First-principles data

[HSE06 hybrid DFT] Sr7PbO8 (Fm-3m) (remark: doubtful: it includes the strain energy of another functional's geometry): PbO–SrO mixing energy (Pbcm endmembers as reference) = 16.89 meV/atom
[r2SCAN meta-GGA] Al3B2P3As2 (R3m), neutral Al vacancy (next to 4 P), 70-atom cell: average displacement of first-nearest-neighbor atoms away from the defect site = -0.294 Å, maximum change in position of a host atom = 0.335 Å